Simulation summary

Compound & Space group & Theory & Result \\
\hline
RhPd₂Pt & P4/mmm & DFT-r2SCAN & Rh 4d PDOS at EF (states/eV/Rh atom) 1.76; Pd 4d PDOS at EF (states/eV/Pd atom) 1.02; Pt 5d PDOS at EF (states/eV/Pt atom) 1.15 \\
Tl2BaTcI8 & P-1 & r2SCAN+rVV10 & technetium 4d band centre (filled states only, valence band top at zero) -3.02 eV; electron occupation of the 5p subshell per iodine atom 5.3; iodine 5p band centre (filled states only, valence band top at zero) -1.90 eV \\